Compound, Symmetry, System, Theory, Remark, Result, experimental value
YScSb2, #166, "point defect Ge_Sb, 1 in every 14 substituted", r2SCAN meta-GGA, -, "a-axis length 4.260 Å; cell parameter along the c axis 20.86 Å; ⟨dNN⟩ (dopant site, 6-fold coordination) 2.886 Å; change in cell volume per atom -1.127 %", -
ilmenite-type ZnTiO3, R-3, "C substituting for O, 1 in 24", HSE06 hybrid DFT, -, "a-axis length 5.080 Å; cell parameter along the c axis 14.04 Å; ⟨dNN⟩ (dopant site, 4-fold coordination) 2.136 Å; change in cell volume per atom 1.256 %", -
Y2Zn3Ge, Fmmm, -, r2SCAN meta-GGA, -, a-axis length 7.394 Å; b-axis lattice constant 8.638 Å; cell parameter along the c axis 14.94 Å, -
MoPt4Ni3, #12, "point defect Cu_Ni (next to 4 Mo and 8 Pt), 1 in every 12 substituted", r2SCAN meta-GGA, -, "a-axis length 5.416 Å; b-axis lattice constant 5.418 Å; cell parameter along the c axis 7.946 Å; ⟨dNN⟩ (dopant site, 12-fold coordination) 2.705 Å; change in cell volume per atom 0.295 %", -
Y4PdAg2Ga, #166, "point defect Cd_Ga, 1 in every 4 substituted", r2SCAN meta-GGA, -, "a-axis length 5.077 Å; cell parameter along the c axis 24.86 Å; ⟨dNN⟩ (dopant site, 14-fold coordination) 3.324 Å; change in cell volume per atom 0.866 %", -
Y2ScGa9, #123, "point defect Ti_Y, 1 in every 4 substituted", DFT (PBEsol), -, "a-axis length 4.113 Å; cell parameter along the c axis 12.34 Å; ⟨dNN⟩ (dopant site, 12-fold coordination) 2.861 Å; change in cell volume per atom -3.214 %", -
hR24-tungsten triboride, -, "point defect C_B, 1 in every 24 substituted", r2SCAN meta-GGA, -, "a-axis length 5.167 Å; cell parameter along the c axis 9.444 Å; ⟨dNN⟩ (dopant site, 3-fold coordination) 1.656 Å; change in cell volume per atom -0.403 %", -
MnGaGe, #129, "point defect Li_Ga, 1 in every 8 substituted", r2SCAN meta-GGA, -, "a-axis length 4.062 Å; cell parameter along the c axis 5.895 Å; ⟨dNN⟩ (dopant site, 9-fold coordination) 2.764 Å; change in cell volume per atom 1.289 %", -
CdAl4As4Se, #160, "point defect Ge_As (site 1 of 4), 1 in every 16 substituted", r2SCAN meta-GGA, -, "a-axis length 4.046 Å; cell parameter along the c axis 50.61 Å; ⟨dNN⟩ (dopant site, 4-fold coordination) 2.516 Å; change in cell volume per atom 0.290 %", -
UPt, #166, -, DFT (PBEsol), -, a-axis length 2.855 Å; cell parameter along the c axis 15.21 Å; mass per unit volume 20.10 g/cc; mean NN distance 2.855 Å; min. internuclear distance 2.855 Å, -
Ti8Al3, C2/m, "In substituting for Al (next to 12 Ti), 1 in 9", r2SCAN meta-GGA, -, "a-axis length 9.428 Å; b-axis lattice constant 3.922 Å; cell parameter along the c axis 10.26 Å; ⟨dNN⟩ (dopant site, 12-fold coordination) 2.931 Å; change in cell volume per atom 1.012 %", -
wurtzite-derived Zn2PN3, -, "point defect Ni_P, x_Ni = 12.5%", r2SCAN meta-GGA, -, "a-axis length 9.331 Å; b-axis lattice constant 5.431 Å; cell parameter along the c axis 4.988 Å; ⟨dNN⟩ (dopant site, 4-fold coordination) 1.811 Å; change in cell volume per atom 0.873 %", -
IrCo10Ni3, #156, -, DFT (PBEsol), -, a-axis length 2.503 Å; cell parameter along the c axis 27.89 Å, -
rock-salt NaCl, -, -, r2SCAN meta-GGA, -, a-axis length 5.586 Å; mass per unit volume 2.227 g/cc; mean NN distance 2.793 Å; min. internuclear distance 2.793 Å, "a = 5.62 Å (halite, X-ray powder diffraction), density 2.16 g/cm³ (300 K)"
HfTi4C2N3, #107, -, r2SCAN meta-GGA, -, a-axis length 3.070 Å; cell parameter along the c axis 21.77 Å; mass per unit volume 7.054 g/cc; mean NN distance 2.112 Å; min. internuclear distance 2.035 Å, -
Pb4Sn3Se2Te5, #8, "point defect Sb_Pb (site 4 of 4), 1 in every 12 substituted", r2SCAN meta-GGA, doubtful, a-axis length 7.741 Å; cell parameter along the c axis 26.25 Å; change in cell volume per atom -0.197 %, -
HfTiN2O, I4mm, -, r2SCAN meta-GGA, -, a-axis length 3.881 Å; cell parameter along the c axis 10.39 Å, -
FeAl6, #63, "point defect Co_Al (site 3 of 3), 1 in every 24 substituted", r2SCAN meta-GGA, -, "a-axis length 7.427 Å; b-axis lattice constant 6.347 Å; cell parameter along the c axis 8.590 Å; ⟨dNN⟩ (dopant site, 11-fold coordination) 2.698 Å; change in cell volume per atom -1.405 %", -
GaAl4NAs4, #8, "point defect Be_Al (site 1 of 4), x_Be = 8.33%", r2SCAN meta-GGA, -, "a-axis length 12.68 Å; b-axis lattice constant 3.733 Å; cell parameter along the c axis 9.399 Å; ⟨dNN⟩ (dopant site, 4-fold coordination) 2.256 Å; change in cell volume per atom -1.996 %", -
CuZnGaSe3, Cm, "In substituting for Zn, 1 in 6", r2SCAN meta-GGA, -, "a-axis length 13.17 Å; b-axis lattice constant 4.062 Å; cell parameter along the c axis 5.618 Å; ⟨dNN⟩ (dopant site, 4-fold coordination) 2.616 Å; change in cell volume per atom 2.311 %", -
CaAg2O4, #88, "point defect Cu_Ag, 1 in every 8 substituted", HSE06 hybrid DFT, -, "a-axis length 5.937 Å; cell parameter along the c axis 9.919 Å; ⟨dNN⟩ (dopant site, 4-fold coordination) 1.833 Å; change in cell volume per atom -1.692 %", -
SrBi2O4, #12, "point defect Y_Bi (site 2 of 2), 1 in every 8 substituted", r²SCAN+D3(BJ), -, "a-axis length 18.96 Å; b-axis lattice constant 4.320 Å; cell parameter along the c axis 5.995 Å; ⟨dNN⟩ (dopant site, 4-fold coordination) 2.173 Å; change in cell volume per atom -2.708 %", -
La2ZnGe, #225, -, DFT (PBEsol), -, a-axis length 7.371 Å, -
Mg2HfTiN4, P2/m, "Ta substituting for Hf, 1 in 4", r2SCAN meta-GGA, -, "a-axis length 5.349 Å; b-axis lattice constant 3.085 Å; cell parameter along the c axis 5.332 Å; ⟨dNN⟩ (dopant site, 6-fold coordination) 2.113 Å; change in cell volume per atom -0.905 %", -